[r2SCAN meta-GGA] Sc1 Zr4 (space group No. 74): mean imaginary dielectric constant ε₂ due to interband transitions at wavelengths of 800 to 2500 nm = 45
[r2SCAN meta-GGA] Au6 Ca1 Mg1 (space group No. 25): mean imaginary dielectric constant ε₂ due to interband transitions at wavelengths of 800 to 2500 nm = 44
[r2SCAN meta-GGA] Ge1 Pt1 Sc1 (space group No. 62): mean imaginary dielectric constant ε₂ due to interband transitions at wavelengths of 800 to 2500 nm = 23
[r2SCAN meta-GGA] Al2 Ba3 Sn3 (space group No. 63): mean imaginary dielectric constant ε₂ due to interband transitions at wavelengths of 800 to 2500 nm = 16